Simulation summary

| Compound | Space group | Case | Theory | Remark | Result |
|---|---|---|---|---|---|
| LiNaMoSe4 | I-4 | - | r2SCAN | - | average electronic part of the relative permittivity 4.347; directionally averaged long-wavelength refractive index 2.085 |
| InZnMo₄C₂ | P6̄m2 | - | PET-MAD-S 1.6 (machine-learned potential) | - | E_form 0.0 eV per atom |
| rhombohedral double perovskite BiBa₂SbO₆ | - | -2% biaxial strain in the (0001) plane | PBEsol | without LO-TO splitting | maximum zone-center phonon frequency (no LO-TO splitting) 681 cm-1 |
| Al₂Au₂Se₃S | Pm | - | rVV10 | - | volume per atom 25 A^3/atom |
| InPdHf₂ | P4/mmm | - | PBEsol | - | orientationally averaged ρλ figure of merit 11.86 10⁻¹⁶ Ω m²; (ρλ)_ab 11.11 10⁻¹⁶ Ω m²; ρ × λ parallel to the c axis 13.70 10⁻¹⁶ Ω m²; ν (Hill average) 0.331; polycrystalline longitudinal sound velocity 3.900 km s⁻¹; v_t (polycrystal) 1.961 km s⁻¹ |
| NaICl | P1 | - | HISS | - | volume per atom 33 A^3/atom |
| L12 AlNi₃ | - | +1.6% biaxial strain in the (001) plane | EAM (force field) | - | volume per atom 11 A^3/atom |
| CdPd₃ | Pm3̄m | - | PBEsol+DMFT | - | largest screened d-shell local moment in the paramagnetic phase 0.045 Bohr magnetons; largest instantaneous d-shell moment m_inst 0.558 Bohr magnetons; quasiparticle mass enhancement 1.070 |
| MnTe | Cmc2₁ | -1.2% biaxial strain in the (100) plane | optB88-vdW+U+SOC | - | magnetization M 0.0 Bohr magnetons per atom |
| CaLaPd2As2 | P-3m1 | +3.6% uniaxial strain along [11-20], other dimensions held | PET-OMat-S (machine-learned potential) | - | lowest zone-center optical phonon frequency (negative if imaginary) 56.94 cm-1 |
| antifluorite K₂O | - | - | PBE0 | - | calculated minimum direct band gap 4.352 eV |
| ordered In₀.₂₅Ga₀.₇₅Sb | P4̄3m | - | HSE06 | - | E_form -0.2 eV per atom |
| YZrB4 | P6/mmm | - | HSE06 | - | K_0 208 GPa |
| Cu₄LiNaK₂Se₄ | C2/m | - | r2SCAN | - | direction-averaged hole mass m_h (harmonic mean) 0.216 m₀; highest Γ-point phonon frequency of the simulation cell 229.9 cm-1 |
| InAlGaB₂N₅ | Cm | -1.6% biaxial strain in the (001) plane | HSE06 | - | calculated minimum direct band gap 3.277 eV |
| PbLaNaSeTe2 | Cmcm | - | PET-OMAD-S (machine-learned potential) | without LO-TO splitting | maximum zone-center phonon frequency (no LO-TO splitting) 240 cm-1 |
| Pd₂VTaSi₄ | P4/mmm | - | N12 | - | volume per atom 14 A^3/atom |
| Mn2Bi | P4/nmm | - | r2SCAN | not the ground state; doubtful: two programs disagree under PBEsol | density of electronic states g(E) within roughly 0.2 eV on either side of the Fermi level 0.719 states/eV per atom; spin polarization ratio near the Fermi energy -46.61 % |
| Pb₆S₃SeTe₂ | C2/m | +1.8% shear strain between [010] and [100] | PBEsol | - | lowest zone-center optical phonon frequency (negative if imaginary) 26.59 cm-1 |
| SnAu₂Zn | Fm3̄m | - | vdW-DF-cx | - | lowest zone-center optical phonon frequency (negative if imaginary) 75.74 cm-1 |
| Nb₂SrBaO₆ | Fm3̄m | - | HISS | - | volume per atom 13 A^3/atom |
| K₃H₂Br | P3̄m1 | - | SevenNet-0 (machine-learned potential) | - | lowest zone-center optical phonon frequency (negative if imaginary) 60.15 cm-1 |
| NiCoGeSi₃ | R3m | +0.8% uniaxial strain along [0001] | revTPSS | - | density of electronic states g(E) within roughly 0.2 eV on either side of the Fermi level 0.205 states/eV per atom |
| ZnCuMgSr | R3m | - | PBEsol | - | C13 17.80 GPa; C33 49.52 GPa; C44 11.66 GPa; Drude plasma energy ħω_p averaged over directions 5.500 eV; ab-plane unscreened plasma frequency 5.936 eV; intraband plasma frequency ω_p (E ∥ c) 4.502 eV |
| Sc3AlGeO8 | Cm | - | r2SCAN+rVV10 | doubtful | conduction-band effective mass 0.86 m₀ |
| Au₂Te₂Se | C2/m | - | PET-MAD-S 1.6 (machine-learned potential) | - | E_form 0.0 eV per atom |
| ZnBaF₄ | Cmcm | - | r2SCAN | - | E_form -3.4 eV per atom |
| AgAuCuSbTe4 | P222 | - | HISS | - | calculated band gap 0.0 eV |
| Mg₃Pt₂Rh | P4/mmm | - | MS-B86bl | - | E_form -0.7 eV per atom |
| Ga₂Cu₂SeSTe₂ | C2 | - | r2SCAN | - | lowest zone-center optical phonon frequency (negative if imaginary) 60.79 cm-1 |
| AlS | Pnnm | - | DSH | - | calculated minimum direct band gap 3.163 eV |
| ordered Ba₀.₈Ca₀.₂Te | I4/mmm | - | BLYP | doubtful: it includes the strain energy of another functional's geometry | E_form -1.8 eV per atom |